Simulation summary

Formula & Symmetry & System & Theory & Remark & Result \\
\hline
BN & F4̄3m, no. 216 & uniaxial strain ε = +3.6% along [111] & CHGNet 0.3.0 (machine-learned potential) & - & energy relative to the unstrained cell 13.85 meV/atom; uniaxial stress, positive in tension 21.09 GPa \\
Ga2AlBN4 & P-42m & +1.5% biaxial strain in the (001) plane, other dimensions held & SOGGA & - & energy relative to the unstrained cell 6.529 meV/atom; mean in-plane stress, positive in tension 7.358 GPa \\
AuLiO₂Te₂Y₂ & P4̄m2, no. 115 & uniaxial strain ε = +0.8% along [100] & OFR2 & doubtful: the cell isn't fully relaxed & energy relative to the unstrained cell 0.372 meV/atom; uniaxial stress, positive in tension 0.930 GPa \\
BiBrSe & P6₃mc, no. 186 & biaxially strained by +0.75% in the (0001) plane & PET-MAD-S 1.6+D3(BJ) (machine-learned potential) & - & energy relative to the unstrained cell 0.635 meV/atom; mean in-plane stress, positive in tension 0.424 GPa \\
Be₂SSe & I4̄2d, no. 122 & uniaxial strain ε = -0.8% along [100] & r²SCAN & - & energy relative to the unstrained cell 0.384 meV/atom; uniaxial stress, positive in tension -0.915 GPa \\
KRbSnZn & P2₁/m, no. 11 & biaxially strained by +1.2% in the (001) plane & r²SCAN+D3(BJ)-ATM & - & energy relative to the unstrained cell 0.482 meV/atom; mean in-plane stress, positive in tension 0.170 GPa \\
Hf₃Rh₂Ti & P4mm, no. 99 & biaxially strained by -2.25% in the (001) plane & PET-OMAD-S (machine-learned potential) & - & energy relative to the unstrained cell 9.259 meV/atom; mean in-plane stress, positive in tension -3.481 GPa \\
InN₃Sc₂ & P3̄m1, no. 164 & (0001) biaxial strain, ε∥ = -3.6%, ε⊥ = 0 & TM & - & energy relative to the unstrained cell 55.26 meV/atom; mean in-plane stress, positive in tension -21.51 GPa \\
ZnGa2STe2Se & P1 & +1.6% biaxial strain in the (100) plane, other dimensions held & PET-MAD-S 1.6 (machine-learned potential) & - & energy relative to the unstrained cell 4.004 meV/atom; mean in-plane stress, positive in tension 1.450 GPa \\
Cl₄SSc₄Se₃ & Fmm2, no. 42 & (001) biaxial strain, ε∥ = +2%, ε⊥ = 0 & DFT-LDA & - & energy relative to the unstrained cell 8.188 meV/atom; mean in-plane stress, positive in tension 2.766 GPa \\
Cd₃STe₄Zn₂ & Cm, no. 8 & biaxially strained by -2.4% in the (010) plane & PET-MAD-S 1.6 (machine-learned potential) & - & energy relative to the unstrained cell 8.245 meV/atom; mean in-plane stress, positive in tension -1.865 GPa \\
CGe₆Si & P3m1, no. 156 & biaxially strained by -1.5% in the (0001) plane & PET-OMAD-S (machine-learned potential) & - & energy relative to the unstrained cell 4.660 meV/atom; mean in-plane stress, positive in tension -2.601 GPa \\
As₅BGa₄ & R3m, no. 160 & uniaxial strain ε = +0.5% along [112̄0] & r²SCAN+D4 & - & energy relative to the unstrained cell 0.208 meV/atom; uniaxial stress, positive in tension 0.638 GPa \\
MgZnTe2 & Pmc21 & -2.4% biaxial strain in the (100) plane & r²SCAN & - & energy relative to the unstrained cell 8.363 meV/atom; mean in-plane stress, positive in tension -1.757 GPa \\
ZrS2 & P63mc & +3% uniaxial strain along [11-20], other dimensions held & PET-OMat-S+D3(BJ) (machine-learned potential) & - & energy relative to the unstrained cell 7.872 meV/atom; uniaxial stress, positive in tension 3.686 GPa \\
CaCu₂Pb₂Sc & P3̄m1, no. 164 & biaxially strained by +0.5% in the (0001) plane & r²SCAN+SOC & doubtful & energy relative to the unstrained cell 0.402 meV/atom \\